First-principles data

Crystal; Space group; System; Method; Result
Ti5Zn2Al(100) surface; I4/mmm, #139; film thickness 7.9 Å; HSE06; E_vac − E_F 3.91 eV
MgPb2S2Se(11-20) surface; P-3m1, #164; film thickness 8.1 Å; HSE06; valence band maximum below the vacuum level 5.33 eV
Mg3Pb5S7Se; Cm, #8; neutral S vacancy defect (site 4 of 7), periodic cell with 48 atoms; HSE06; theoretical energy gap between occupied and unoccupied states 0.000 eV
Si7C2Ge5; C2; neutral C-on-Ge antisite (site 3 of 3), 56-atom cell, from the pure elements; PET-OMat-S (machine-learned potential); ΔE_f 1.64 eV